chalcopyrite InLiSe2 [I-42d] by r2SCAN's bands fitted to HSE06's (with spin-orbit coupling) -> E_CBM − E_VBM of the bands used (HSE06+SOC) 2.49 eV
Bi4In2Se9 [P-3c1] by r2SCAN's bands fitted to HSE06's (with spin-orbit coupling) -> E_CBM − E_VBM of the bands used (HSE06+SOC) 0.41 eV
CaYO(BO3) [Pnma] by r2SCAN's bands fitted to HSE06's (with spin-orbit coupling) -> E_CBM − E_VBM of the bands used (HSE06+SOC) 6.06 eV
CaGa2S4 [Cccm] by r2SCAN's bands fitted to HSE06's (with spin-orbit coupling) -> E_CBM − E_VBM of the bands used (HSE06+SOC) 3.78 eV
In3AlP4 [I-42m], temperature: 900, bands: hse06, carriers: electrons, doping: 19 by r2SCAN's bands fitted to HSE06's (with spin-orbit coupling) -> E_CBM − E_VBM of the bands used (HSE06+SOC) 1.96 eV
MgZn3Te4 [I-42m] by r2SCAN's bands fitted to HSE06's (with spin-orbit coupling) -> E_CBM − E_VBM of the bands used (HSE06+SOC) 2.11 eV
kesterite Ag2GeS4Zn by r2SCAN's bands fitted to HSE06's (with spin-orbit coupling) -> E_CBM − E_VBM of the bands used (HSE06+SOC) 2.17 eV
CuLa3Se7Sn [P6_3] by r2SCAN's bands fitted to HSE06's (with spin-orbit coupling) -> E_CBM − E_VBM of the bands used (HSE06+SOC) 2.05 eV
AgGaSe3Zn [Cm] by r2SCAN's bands fitted to HSE06's (with spin-orbit coupling) -> E_CBM − E_VBM of the bands used (HSE06+SOC) 1.10 eV
PbSnS2 [Pmc21] by r2SCAN's bands fitted to HSE06's (with spin-orbit coupling) -> E_CBM − E_VBM of the bands used (HSE06+SOC) 0.81 eV
MgTe5Zn4 [I-4], temperature: 900, bands: hse06, carriers: electrons, doping: 19 by r2SCAN's bands fitted to HSE06's (with spin-orbit coupling) -> E_CBM − E_VBM of the bands used (HSE06+SOC) 2.19 eV
Sb2Se2Te [R-3m] by r2SCAN's bands fitted to HSE06's (with spin-orbit coupling) -> E_CBM − E_VBM of the bands used (HSE06+SOC) 0.50 eV
chalcopyrite As2CdSi [I-42d] by r2SCAN's bands fitted to HSE06's (with spin-orbit coupling) -> E_CBM − E_VBM of the bands used (HSE06+SOC) 1.64 eV
Cd2ZnS3 [Imm2] by r2SCAN's bands fitted to HSE06's (with spin-orbit coupling) -> E_CBM − E_VBM of the bands used (HSE06+SOC) 2.39 eV
BaGe2O5 [Cmce] by r2SCAN's bands fitted to HSE06's (with spin-orbit coupling) -> E_CBM − E_VBM of the bands used (HSE06+SOC) 3.97 eV
stannite-type CuGaSe4Zn2 by r2SCAN's bands fitted to HSE06's (with spin-orbit coupling) -> E_CBM − E_VBM of the bands used (HSE06+SOC) 1.69 eV
Al2MgN4Si [I-42m] by r2SCAN's bands fitted to HSE06's (with spin-orbit coupling) -> E_CBM − E_VBM of the bands used (HSE06+SOC) 4.49 eV